harmonic transition-state theory on r2SCAN+rVV10//rev-vdW-DF2 run on the reaction chain-C6* → 2 CCC* on Mo(321), chain-C6: a chain of bare carbon atoms (remark: the same calculation in rev-vdW-DF2 missed its lab check on barriers) finished: log10 of the rate constant of the forward reaction in s⁻¹ at 200 °C = 3.1, log10 of the rate constant of the forward reaction in s⁻¹ at 300 °C = 4.9, log10 of the rate constant of the forward reaction in s⁻¹ at 400 °C = 6.2, log10 of the backward rate constant in site⁻¹ s⁻¹ at 300 °C and unit coverages = 0.9
harmonic transition-state theory on rev-vdW-DF2 run on reaction Ru(cyclo[CH2CHCHCHCHCH])(cymene)* → Ru(cymene)* + cyclo[CH2CHCHCHCHCH]* on Ru(10-15), cymene: p-cymene (remark: this method missed its lab check on barriers) finished: log10 of the rate constant of the forward reaction in s⁻¹ at 200 °C = 8.8, log10 of the rate constant of the forward reaction in s⁻¹ at 300 °C = 9.5, log10 of the rate constant of the forward reaction in s⁻¹ at 400 °C = 10.1, log10 of the backward rate constant in site⁻¹ s⁻¹ at 300 °C and unit coverages = 4.1